Simulation summary

According to PBEsol, Sn2La3BiPb2O12 in R3 has a direction-averaged hole mass mh (harmonic mean) of 1.818 mₑ. At the PBEsol level, LiAg2PSe4 in I-42m (remark: doubtful: two programs disagree under PBEsol) shows a direction-averaged hole mass mh (harmonic mean) of 0.939 mₑ. At the TM level, Y6LaSbO12 in R-3 shows a direction-averaged hole mass mh (harmonic mean) of 1.863 mₑ. At the revTPSS level, FrCrSe2 in R3m (remark: doubtful) shows a direction-averaged hole mass mh (harmonic mean) of 0.625 mₑ. At the PBEsol level, Zr2Pt2GaBi in I-42d shows a direction-averaged hole mass mh (harmonic mean) of 0.506 mₑ, a GH of 57.68 GPa, a modulus of elasticity (Hill average) of 151.9 GPa, a C11 of 201.8 GPa and a C12 of 107.7 GPa. According to HSE12s, Na2LiRh3S6 in R-3 has a direction-averaged hole mass mh (harmonic mean) of 1.647 mₑ, a GH of 41.61 GPa, a modulus of elasticity (Hill average) of 105.9 GPa, a highest phonon frequency at q = 0 for the cell used in the calculation of 359.3 cm^-1, a ΔH_mix relative to LiRhS2 (P-3m1) and NaRhS2 (P-3m1) of 12.47 meV/atom and a Poisson's ratio (Hill) of 0.273. At the r²SCAN level, AgAlTeSe in I212121 shows a direction-averaged hole mass mh (harmonic mean) of 0.500 mₑ and a ΔH_mix relative to AgAlTe2 (I-42d) and AgAlSe2 (I-42d) of 14.98 meV/atom. At the TASK level, ordered BiSbS1.5Te1.5 in Pm shows a direction-averaged hole mass mh (harmonic mean) of 0.235 mₑ. According to EV93, WSeO6 in R-3 has a direction-averaged hole mass mh (harmonic mean) of 2.473 mₑ. According to SG4, ordered Zn0.25Mg0.75S in Fmm2 has a direction-averaged hole mass mh (harmonic mean) of 0.586 mₑ. According to rev-vdW-DF2, a 2D form of CoCl3 in R-3 (1-layer-thick film) has a direction-averaged hole mass mh (harmonic mean) of 3.688 mₑ. At the r²SCAN level, perovskite YGaO3 in Pnma shows a direction-averaged hole mass mh (harmonic mean) of 1.214 mₑ. At the r2SCAN+D3(BJ) level, RhPCl2 in P3m1 shows a direction-averaged hole mass mh (harmonic mean) of 1.340 mₑ. At the r²SCAN level, Ba2AuP in R3m (remark: doubtful) shows a direction-averaged hole mass mh (harmonic mean) of 4.633 mₑ. According to r2SCAN+D3(BJ), ordered InBiS0.5Se0.5Te2 in Cm has a direction-averaged hole mass mh (harmonic mean) of 0.476 mₑ and a ΔH_mix relative to In4SSeTe4 (Cm) and Bi4SSeTe4 (Cm) of 13.21 meV/atom. At the r²SCAN level, a sheet of Bi2O2BrI in P4mm (1 layer) shows a direction-averaged hole mass mh (harmonic mean) of 0.457 mₑ. According to LDA, ordered Mg0.25Cd0.75Se0.25Te0.75 in P3m1 has a direction-averaged hole mass mh (harmonic mean) of 0.199 mₑ. According to r2SCAN+rVV10, ordered Mg0.6Hg0.4Se in I-4m2 has a direction-averaged hole mass mh (harmonic mean) of 0.394 mₑ. At the r²SCAN level, SrTiF6 in R-3m shows a direction-averaged hole mass mh (harmonic mean) of 2.826 mₑ. At the r²SCAN level, Y4HfZr2O12 in P-1 (remark: doubtful) shows a direction-averaged hole mass mh (harmonic mean) of 2.040 mₑ. At the r²SCAN level, ordered Sn0.5Ge0.5Sc2Te4 in C222 (remark: doubtful) shows a direction-averaged hole mass mh (harmonic mean) of 0.196 mₑ. According to r²SCAN, KCuSi2 in P4/mmm has a direction-averaged hole mass mh (harmonic mean) of 0.586 mₑ. At the r2SCAN+rVV10 level, PbBiO2F in P2_1/m (remark: doubtful) shows a direction-averaged hole mass mh (harmonic mean) of 1.589 mₑ. According to r2SCAN+rVV10, ordered Sn0.5Ge0.5Se0.25Te0.75 in Pm has a direction-averaged hole mass mh (harmonic mean) of 0.357 mₑ.